DFT results

Compound	Space group	System	Theory	Remark	Result
Gd-Ru-Rh compound Gd3RuRh4	Cmcm, no. 63	-	PBE+U	-	volume 19.2 Å³/atom
InGaAlSb3 (indium gallium aluminum antimonide)	Imm2, no. 44	+2% biaxial strain in the (100) plane	PBEsol	-	volume 31.6 Å³/atom
AsSbSeTe2	-	2D sheet	HSE06	doubtful	electron affinity 4.87 eV
Mn-Ni-Hg-Al compound Mn2NiHgAl4	Pmmm, no. 47	on the lattice of Mn2NiZnAl4	PBE	-	density of states within about 0.2 eV of the Fermi level 0.509 states/eV per atom; spin polarisation near the Fermi level -26.26 %; largest spin moment on one atom 2.240 μB
Sn3C2Ge	P6_3mc, no. 186	-	rev-vdW-DF2	-	formation energy 0.73 eV/atom
SiSn	P6_3mc, no. 186	-	PBE	-	lowest optical phonon at the zone centre (negative if imaginary) 45.51 cm⁻¹
Ba3RhVO7 (barium rhodium vanadium oxide)	I4mm, no. 107	-	r2SCAN	-	density of states within about 0.4 eV of the Fermi level 0.310 states/eV per atom; spin polarisation near the Fermi level -15.72 %; largest spin moment on one atom 0.223 μB
SnGe2Si3N8	Pm, no. 6	at 15 GPa	PET-OMat-S (machine-learned potential)	-	volume 11.1 Å³/atom